PBE run on HfTiN(010) (Cmmm), thickness t = 7.5 Å finished: calculated electronic band gap = 0.00 eV
LDA run on diamond cubic Si finished: calculated electronic band gap = 0.47 eV; vs experiment: band gap = 1.14 eV (diamond, 298 K)
HSE06 run on 4H-Ge (P63/mmc), (0001) surface, 19.7 Å film, hydrogen-capped finished: calculated electronic band gap = 0.78 eV
revPBE run on TaGa3, (100) film, about 10 Å thick finished: calculated electronic band gap = 0.00 eV
PBE run on KTl2Bi (Fm-3m), (110) surface, 11.5 Å film finished: calculated electronic band gap = 0.00 eV
PBEsol run on SnCrO4 (Cmmm) finished: calculated electronic band gap = 0.00 eV
PBE+D3(BJ) run on Ti2Sn2S7Se (Cm), 2D sheet, 2 layers thick finished: calculated electronic band gap = 0.00 eV
LDA run on MgTe, (001) slab, around 12 Å in thickness finished: calculated electronic band gap = 0.68 eV
HSE06@PBE run on corundum-type In2O3(0001), thickness t = 4.8 Å finished: calculated electronic band gap = 2.69 eV; vs experiment: bulk In2O3 (corundum type, R-3c): band gap = 3.0 eV (approximate)
PBEsol+D3(BJ) run on ordered Si0.25Ge0.75O2 (P3m1) finished: calculated electronic band gap = 2.51 eV
HSE06@PBE run on WMo2S3Se3 (Cm), 2D sheet, layer number N = 1 finished: calculated electronic band gap = 2.23 eV
HSE03 run on ordered Sc0.75In0.25N (I4/mmm) finished: calculated electronic band gap = 1.40 eV
PBE0 run on HfSiO4 (P21) finished: calculated electronic band gap = 7.06 eV; vs experiment: HfSiO4 (amorphous): band gap = 6.0 eV
r2SCAN run on TiWO5(100) (Pmn2_1), thickness t = 5.7 Å finished: calculated electronic band gap = 2.20 eV
LDA run on WMoSe2Te2 (Pmn2_1), 2D sheet, 2 layers thick finished: calculated electronic band gap = 0.00 eV
HSE06 run on GaAl4As3Sb2(11-20) (R3m), thickness t = 8.3 Å finished: calculated electronic band gap = 1.54 eV